Simulation summary

compound & system & functional & remark & result \\
\hline
breakdown of CH$_{2}$CCHC* into CH$_{2}$C* and CHC* on an Ir(111) surface carrying a preadsorbed O layer of 3.9 atoms per nm² & slab area 1.03 × 10⁻¹⁴ cm² per cell & harmonic transition-state theory on optB88-vdW//rev-vdW-DF2 & the same calculation in rev-vdW-DF2 missed its lab check on clean surfaces' barriers & 200 °C forward rate constant, log10(k/s⁻¹) -1.1; 300 °C forward rate constant, log10(k/s⁻¹) 1.5; 400 °C forward rate constant, log10(k/s⁻¹) 3.4; log10 of the reverse rate constant in s⁻¹ at 300 °C, per site at unit coverages 5.1 \\
SiH(CH$_{3}$)$_{3}$(a) → Si(CH$_{3}$)$_{3}$(a) + H(a) on the Ru(0001) surface with a preadsorbed chlorine density of 5.9 atoms/nm² & slab area 1.02 × 10⁻¹⁴ cm² per cell & harmonic transition-state theory on RPBE//rev-vdW-DF2 & may be too fast, as any rise to the separated fragments isn't counted; the reactant is unbound in this method, so this means little & 200 °C forward rate constant, log10(k/s⁻¹) 4.8; 300 °C forward rate constant, log10(k/s⁻¹) 6.0; 400 °C forward rate constant, log10(k/s⁻¹) 6.9 \\
CH$_{3}$CH$_{2}$OH(a) → CH$_{2}$CH$_{2}$OH(a) + H(a) on the Mo(110) surface with a preadsorbed oxygen density of 10.7 atoms/nm² & slab area 1.12 × 10⁻¹⁴ cm² per cell & harmonic transition-state theory on rev-vdW-DF2 & this method missed its lab check on clean surfaces' barriers; the layer has a lower arrangement that the search missed; the layer rearranges into a higher form than its reference, and a lower one may exist & 200 °C forward rate constant, log10(k/s⁻¹) 2.7; 300 °C forward rate constant, log10(k/s⁻¹) 4.3; 400 °C forward rate constant, log10(k/s⁻¹) 5.4 \\
the reaction Rh(acac)(cod)* → Rh(cod)* + acac* on Rh(111) precovered with 10.2 Si per nm² & 1.57 nm² cell, acac: acetylacetonate, cod: 1,5-cyclooctadiene & harmonic transition-state theory on optB88-vdW//rev-vdW-DF2 & the same calculation in rev-vdW-DF2 missed its lab check on clean surfaces' barriers; a bond is so stretched that an adsorbate may be little more than its pieces; an adsorbed state may be short-lived; only an estimate, as no saddle converged; may be too fast, as any rise to the separated fragments isn't counted & 200 °C forward rate constant, log10(k/s⁻¹) 9.6; 300 °C forward rate constant, log10(k/s⁻¹) 10.1; 400 °C forward rate constant, log10(k/s⁻¹) 10.5 \\